Simulation summary

When the reaction H2O* → OH* + H* on Si-terminated tetragonal MoSi2(112) precovered with 14.5 O per nm² (1.24 nm² cell) is calculated with r2SCAN+rVV10//rev-vdW-DF2 (remark: the same calculation in rev-vdW-DF2 missed its lab check on clean surfaces' barriers; the layer has a lower arrangement that the search missed; the barrier may be too high, as the path starts above the reactants' lowest state; the surface itself rearranges; the layer rearranges into a higher form than its reference, and a lower one may exist; may include a further rebuilding of the surface; any barrier to entering the layer is left out), the energy of the transition state relative to the gas-phase reactant is -0.01 eV.

When the dissociation of adsorbed MoO₂Br₂ into adsorbed MoO₂Br and Br on NH-precovered Mo(110) (7.1 NH per nm²) (supercell area of 1.12 nm²) is calculated with r2SCAN+rVV10//rev-vdW-DF2 (remark: the same calculation in rev-vdW-DF2 missed its lab check on clean surfaces' barriers; the layer has a lower arrangement that the search missed; the layer rearranges into a higher form than its reference, and a lower one may exist; the search may have missed a lower arrangement of the layer), the energy of the transition state relative to the gas-phase reactant is -4.77 eV and the energy of the transition state less that on the clean surface, both relative to the gas is 0.98 eV.

We ran r2SCAN+rVV10//rev-vdW-DF2 on RuO₂(ads) → RuO(ads) + O(ads) on Ru(0001) at a C precoverage of 3.9 nm⁻² (supercell area of 1.02 nm²) (remark: the same calculation in rev-vdW-DF2 missed its lab check on clean surfaces' barriers; the search may have missed a lower arrangement of the layer; any barrier to entering the layer is left out) and found that its energy of the transition state relative to the gas-phase reactant is -4.58 eV.

We ran RPBE//rev-vdW-DF2 on the reaction Al(CH3CH(CH2)CH3)3* → Al(CH3CH(CH2)CH3)2* + CH3CH(CH2)CH3* on Al-terminated θ-CuAl2(001) precovered with 1.6 acac per nm² (1.83 nm² cell, acac: acetylacetonate) (remark: only an estimate, as no saddle converged) and found that its energy of the transition state relative to the gas-phase reactant is 1.81 eV.

We ran rev-vdW-DF2 on the reaction CO* → C* + O* on Rh(111) precovered with 4.0 CHC per nm² (supercell area of 1.01 nm²) (remark: this method missed its lab check on clean surfaces' barriers; the barrier may be too high, as the path starts above the reactants' lowest state; the surface itself rearranges; the layer rearranges into a higher form than its reference, and a lower one may exist) and found that its energy of the transition state relative to the gas-phase reactant is 1.33 eV and its energy of the transition state less that on the clean surface, both relative to the gas is 0.64 eV.

We ran r2SCAN+rVV10//rev-vdW-DF2 on the reaction Al(C2H5)3* → Al(C2H5)2* + C2H5* on Al/Ni-terminated NiAl(110) precovered with 4.3 CO per nm² (supercell area of 0.94 nm²) (remark: the same calculation in rev-vdW-DF2 missed its lab check on clean surfaces' barriers) and found that its energy of the transition state relative to the gas-phase reactant is -1.26 eV and its energy of the transition state less that on the clean surface, both relative to the gas is -0.08 eV.

When the reaction C2H6* → 2 CH3* on Si-terminated C54-TiSi2(111) is calculated with RPBE//rev-vdW-DF2, the energy of the transition state relative to the gas-phase reactant is 2.78 eV.

When the decomposition of adsorbed BH₂OC(CF₃)(CHC(CF₃)(O)) to adsorbed hfac and BH₂ on Ir(211) (hfac: hexafluoroacetylacetonate) is calculated with optB88-vdW//rev-vdW-DF2 (remark: the same calculation in rev-vdW-DF2 missed its lab check; a lower path, on which other bonds change too, may exist; the barrier may be far too high, as the path may not begin at the reactant's lowest pose; further bonds break past the saddle), the energy of the transition state relative to the gas-phase reactant is -1.84 eV.